First-principles data

Calculations on Al on Ge's site next to N on Ge's site in diamond-cubic Ge in Fd-3m (at the measured lattice, charge -1, spin 1/2, about Cs symmetry, nucleus: Ge with 3 Ge at 2.45 to 2.46 Å, with the most spin) with HSE (remark: this charge is never the stable one; the isotropic part lacks core polarization) yield a principal HFCC A(⁷³Ge), smallest in magnitude of -181 MHz, an intermediate-magnitude principal value of the ⁷³Ge hyperfine tensor of -181 MHz and a largest-magnitude principal value of the ⁷³Ge hyperfine tensor of -239 MHz. Calculations on the (Si_Ge + Hf_Ge) complex in alpha-quartz GeO2 (charge +1, spin 1/2, about C1 symmetry, nucleus: Ge with 4 O at 1.73 to 1.74 Å, 4.4 Å from the atom with the most spin) with HSE (remark: HSE06, which gave the structure, may spread the hole too far; the isotropic part lacks core polarization) yield a principal HFCC A(⁷³Ge), smallest in magnitude of 1.28 MHz, an intermediate-magnitude principal value of the ⁷³Ge hyperfine tensor of 1.35 MHz and a largest-magnitude principal value of the ⁷³Ge hyperfine tensor of 1.41 MHz.